Simulation summary

compound & system & functional & remark & result \\
\hline
reaction Ru(Me-amd)2* + O* → Ru(CH3NC(CH2)NCH3)(Me-amd)* + OH* on Ru(10-11) & Me-amd: N,N'-dimethylacetamidinate & r2SCAN+rVV10//rev-vdW-DF2 & this method puts whole depositions too far uphill & reaction energy with each species adsorbed separately 0.05 eV \\
clean Mo(110) surface & reaction MoO2(acac)2 → MoO(acac)2* + O* (MoO2(acac)2 = bis(acetylacetonato)dioxomolybdenum) at a full inhibitor layer of bis(dimethylamino)dimethylsilane (bound by SiMe2(NMe2)2 → SiC6H17N2* + ½ H2; 2.0 per nm²), 1.54 nm² surface unit cell & r2SCAN+rVV10 & not checked against measurements; the inhibitors move aside, over an unknown barrier & E(adsorbed products) − E(separated reactants) -1.55 eV \\
clean W(110) surface & reaction Mo(NtBu)2(NMe2)2 → Mo(NtBu)2(NMe2)* + NMe2* (Mo(NtBu)2(NMe2)2 = bis(tert-butylimido)bis(dimethylamido)molybdenum) at a full inhibitor layer of (dimethylamino)trimethylsilane (bound by SiMe3(NMe2) → SiC5H14N* + ½ H2; 2.0 per nm²), less one molecule per cell,, 1.48 nm² surface unit cell & r2SCAN+rVV10 & not checked against measurements; the inhibitors move aside, over an unknown barrier & E(adsorbed products) − E(separated reactants) -3.63 eV \\
the reaction AlCpCl2* → AlCl2* + (Cp)* on Al/Rh-terminated RhAl(110) & - & optB88-vdW//rev-vdW-DF2 & this method puts whole depositions too far uphill & reaction energy with each species adsorbed separately 0.01 eV \\
elementary step CH$_2$CHCCH* → CHCHCCH* + H* on Si-terminated MoSi$_2$(10$\bar{1}$1) (hexagonal phase) & - & optB88-vdW//rev-vdW-DF2 & not checked against measurements & reaction energy with each species adsorbed separately 0.10 eV \\
clean Co(0001) surface & reaction Ru(tmm)(CO)3 → Ru(tmm)(CO)2* + CO* (Ru(tmm)(CO)3 = tricarbonyl(trimethylenemethane)ruthenium) at a full inhibitor layer of 3-hexyne (bound by hexyne → C6H9* + ½ H2; 3.4 per nm²), 1.47 nm² surface unit cell & rev-vdW-DF2//r2SCAN+rVV10 & not checked against measurements & E(adsorbed products) − E(separated reactants) -0.20 eV \\
the reaction BH2OC(CF3)(CHC(CF3)(O))* → BHOC(CF3)(CHC(CF3)(O))* + H* on Ir(211) & - & RPBE//rev-vdW-DF2 & not checked against measurements; a bond is so stretched that an adsorbate may be little more than its pieces & reaction energy with each species adsorbed separately -0.46 eV \\
the reaction CH3C(CH2)NH* → CH3C(CH2)N* + H* on Cu(111) & - & optB88-vdW//rev-vdW-DF2 & not checked against measurements & reaction energy with each species adsorbed separately 0.61 eV \\
bare TiN(100) & reaction HfCl4 → HfCl3* + Cl* at a full inhibitor layer of trimethoxy(propyl)silane (bound by Si(nPr)(OMe)3 → SiC5H13O2* + CH3O*; 1.7 per nm²), 1.78 nm² cell & optB88-vdW//r2SCAN+rVV10 & not checked against measurements & E(adsorbed products) − E(separated reactants) -2.35 eV \\
α-cristobalite SiO$_2$(101) with 4.9 single Si-OH groups per nm² & reaction O-Sn(NMe2)3* + OH → O-Sn(NMe2)2(NMeCH2)* + H2O (hydrogen abstraction by a radical; following O-H* + Sn(NMe2)4 → O-Sn(NMe2)3* + HNMe2; the grafted Sn is bonded to one O of the surface), surface cell area 1.63 nm² & RPBE//r2SCAN+rVV10 & not checked against measurements & energy of reaction between isolated reactants and isolated products -1.34 eV; E$_{rxn}$ at the most stable site found (separated products vs. separated reactants) -1.69 eV; reaction energy excluding product desorption (separated reactants to adsorbed products) -1.35 eV; E$_{des}$ of the gaseous product 0.00 eV \\
a-HfO$_2$ slab with 6.7 surface OH per nm² & reaction HfCl4 → HfCl3* + Cl* at a full inhibitor layer of aniline (bound by aniline + OH* → C6H6N* + H2O; 4.2 per nm²), 1.19 nm² surface unit cell & HSE06-D3(BJ)//r2SCAN+rVV10 & not checked against measurements; one patch of a glass that a learned potential made; other bonds change too & E(adsorbed products) − E(separated reactants) 0.70 eV \\
the reaction MoO(NH2)* → MoO(NH)* + H* on Mo/N-terminated β-Mo2N(001) & - & r2SCAN+rVV10//rev-vdW-DF2 & this method puts whole depositions too far uphill & reaction energy with each species adsorbed separately 0.03 eV \\